{"compound": "CaLa2Au", "space_group": "Cmcm", "method": "DFT (r2SCAN)", "calcium 3d density of states at the Fermi energy per eV per calcium atom": 0.56, "lanthanum 5d density of states at the Fermi energy per eV per lanthanum atom": 1.13, "lanthanum 4f density of states at the Fermi energy per eV per lanthanum atom": 0.11, "gold 5d density of states at the Fermi energy per eV per gold atom": 0.071}
{"compound": "hexagonal Mg2NiSn", "space_group": "P63/mmc", "method": "DFT (r2SCAN)", "nickel 3d density of states at the Fermi energy per eV per nickel atom": 0.31, "tin 5s density of states at the Fermi energy per eV per tin atom": 0.017, "tin 5p density of states at the Fermi energy per eV per tin atom": 0.41}
{"compound": "RhPt2Zn3", "space_group": "P4/mmm", "method": "DFT (r2SCAN)", "rhodium 4d density of states at the Fermi energy per eV per rhodium atom": 0.26, "platinum 5d density of states at the Fermi energy per eV per platinum atom": 0.18, "zinc 3d density of states at the Fermi energy per eV per zinc atom": 0.008}
{"compound": "tetragonal ScMg2Co", "space_group": "P4mm", "method": "DFT (r2SCAN)", "scandium 3d density of states at the Fermi energy per eV per scandium atom": 0.52, "cobalt 3d density of states at the Fermi energy per eV per cobalt atom": 0.29}
{"compound": "InTaSe2", "space_group": "P-6m2", "method": "DFT (r2SCAN)", "indium 5s density of states at the Fermi energy per eV per indium atom": 0.041, "indium 5p density of states at the Fermi energy per eV per indium atom": 0.45, "tantalum 5d density of states at the Fermi energy per eV per tantalum atom": 0.57, "selenium 4p density of states at the Fermi energy per eV per selenium atom": 0.15}
{"compound": "orthorhombic SrAg2In5", "space_group": "Immm", "method": "DFT (r2SCAN)", "strontium 4d density of states at the Fermi energy per eV per strontium atom": 0.27, "silver 4d density of states at the Fermi energy per eV per silver atom": 0.048, "indium 5s density of states at the Fermi energy per eV per indium atom": 0.097, "indium 5p density of states at the Fermi energy per eV per indium atom": 0.29}
{"compound": "Sr3AgSi2", "space_group": "Pnma", "method": "DFT (r2SCAN)", "strontium 4d density of states at the Fermi energy per eV per strontium atom": 0.38, "silver 4d density of states at the Fermi energy per eV per silver atom": 0.16, "silicon 3p density of states at the Fermi energy per eV per silicon atom": 1.29}
{"compound": "monoclinic TlV2Cl8", "space_group": "C2/m", "method": "r2SCAN+U+rVV10", "thallium 6s density of states at the Fermi energy per eV per thallium atom": 0.046, "thallium 6p density of states at the Fermi energy per eV per thallium atom": 0.073, "vanadium 3d density of states at the Fermi energy per eV per vanadium atom": 1.65, "chlorine 3p density of states at the Fermi energy per eV per chlorine atom": 0.21}
{"compound": "tetragonal Zr5Co2Rh", "space_group": "I4/mcm", "method": "DFT (r2SCAN)", "zirconium 4d density of states at the Fermi energy per eV per zirconium atom": 1.05, "cobalt 3d density of states at the Fermi energy per eV per cobalt atom": 0.71, "rhodium 4d density of states at the Fermi energy per eV per rhodium atom": 0.27}
{"compound": "rhombohedral Mg2ZrNi9", "space_group": "R-3m", "method": "DFT (r2SCAN)", "zirconium 4d density of states at the Fermi energy per eV per zirconium atom": 0.63, "nickel 3d density of states at the Fermi energy per eV per nickel atom": 0.77}
{"compound": "orthorhombic La2Rh2Ag", "space_group": "Immm", "method": "DFT (r2SCAN)", "lanthanum 5d density of states at the Fermi energy per eV per lanthanum atom": 0.72, "lanthanum 4f density of states at the Fermi energy per eV per lanthanum atom": 0.067, "rhodium 4d density of states at the Fermi energy per eV per rhodium atom": 0.35, "silver 4d density of states at the Fermi energy per eV per silver atom": 0.070}
{"compound": "Zr5Sb3O", "space_group": "P63/mcm", "method": "DFT (r2SCAN)", "zirconium 4d density of states at the Fermi energy per eV per zirconium atom": 0.62, "antimony 5s density of states at the Fermi energy per eV per antimony atom": 0.013, "antimony 5p density of states at the Fermi energy per eV per antimony atom": 0.082, "oxygen 2p density of states at the Fermi energy per eV per oxygen atom": 0.045}